* Zn at the W(001)/TiN(001) coincidence interface, 0.80 nm² of interface per solute atom, surface cell ratio 8:9, relative rotation 45°, residual TiN strain -0.2% / -0.2%: r²SCAN (remark: this method missed its lab check; an idealized interface, with no sites tried inside the TiN) Rice-Wang ΔW_sep per solute, solute retained on the cleaved TiN surface (< 0 embrittling) 2.01 eV, change in work of separation per unit area, solute on the TiN fracture surface 0.40 J/m2
* B at the Σ13 (510)[001] symmetric tilt grain boundary in bcc W, one solute atom per 0.77 nm²: r²SCAN (remark: only its sign was checked against measurements) Rice-Wang embrittlement energy per solute atom, signed negative for embrittlers and positive for cohesion enhancers, solute at its lowest-energy site on either fracture surface 0.71 eV, segregation-induced change in ideal work of fracture per unit area, solute at its most stable site on either fracture surface 0.15 J/m2